Computed values

At the DD-r²SCANH level, monoclinic C6H4BCl3N2Se [No. 12] shows a theoretical band gap of 3.62 eV.